| Crystal | Symmetry | Functional | Result |
|---|---|---|---|
| Rh3Ir2Pt3 | Immm | r²SCAN | interband ε2 (0.5 eV) 216; interband ε2 (0.75 eV) 89; interband ε2 (1 eV) 59; interband ε2 (1.25 eV) 47; interband ε2 (1.5 eV) 39; interband ε2 (2 eV) 28 |
| Y5Mg4Ru4 | I4/m | r²SCAN | absorption of a small sphere in water (400 to 700 nm) 13 μm²/μm³; absorption of a small sphere in water (700 to 1350 nm) 3.9 μm²/μm³ |
| Y5Zn4In | P4/mmm | r²SCAN | elastic constant (C11) 100 GPa; elastic constant (C12) 45.4 GPa; elastic constant (C13) 49.9 GPa; elastic constant (C33) 96.2 GPa; elastic constant (C44) 52.4 GPa; elastic constant (C66) 50.9 GPa |
| Mn3Co3Si2 | R3m | r²SCAN | permittivity at 633 nm (ε1) 12; permittivity at 633 nm (ε2) 19 |
| NbMn₄Sn | F4̄3m | r²SCAN | energy of formation 0.0 eV/atom |
| K₂Na(CO₃)(HCO₃)·2H₂O | Pnma | r2SCAN+rVV10 shifted to the HSE06 gap | onset of direct absorption at 1 per μm 7.62 eV; calculated onset above band gap 1.28 eV; onset of direct absorption at 10 per μm 8.57 eV; direct absorption at 589 nm 0.00 per μm; efficiency of an ideal solar cell 0.5 μm thick by direct absorption 0.0 % |
| CaMoN₂ | P6₃/mmc | r2SCAN + SOC | valence spin splitting 0.00 meV; valence spin splitting coefficient α 0.00 eV Å; conduction spin splitting 0.00 meV; conduction spin splitting coefficient α 0.00 eV Å |
| Cu₂CdSiTe₂S₂ | Fmm2 | r²SCAN | shear modulus 25.1 GPa; Young's modulus 66.3 GPa; Poisson ratio 0.32; density 5.23 g/cm³; hydrostatic bulk modulus 62.5 GPa; universal anisotropy index 0.83 |
| SrScPt₂Zn | I4̄m2 | r²SCAN | interband ε2 (0.5 eV) 45; interband ε2 (0.75 eV) 32; interband ε2 (1 eV) 24; interband ε2 (1.25 eV) 18; interband ε2 (1.5 eV) 18; interband ε2 (2 eV) 11 |
| Sr₃Fe₂O₆ | R3̄c | r2SCAN+U shifted to the HSE06 gap | calculated onset above band gap 0.72 eV; onset of direct absorption at 10 per μm 3.58 eV; direct absorption at 589 nm 0.00 per μm; efficiency of an ideal solar cell 0.5 μm thick by direct absorption 2.7 % |
| Y₂Cu₂SnGe | P3m1 | r²SCAN | field gradient Vzz (Sn) 8.38 ×10²¹ V/m²; field gradient's asymmetry (Sn) 0.00; field gradient Vzz (Ge) 3.81 ×10²¹ V/m²; field gradient's asymmetry (Ge) 0.00; quadrupole coupling size (Ge) 18.1 MHz; highest NQR line (Ge) 3.01 MHz |
| YPd₆Zn₆ | Immm | r²SCAN | mean Bader charge (Y) 1.81 e; mean Bader charge (Pd) -0.55 e; mean Bader charge (Zn) 0.25 e |